Simulation summary

| compound | space group | theory | DOS within ~0.4 eV of E_F [states/eV per atom] | spin polarization around the Fermi energy [%] | maximum local spin moment [μ_B] |
|---|---|---|---|---|---|
| NbMoS3Se | Cm | r2SCAN+D3(BJ) | 0.348 | 3.50 | 0.314 |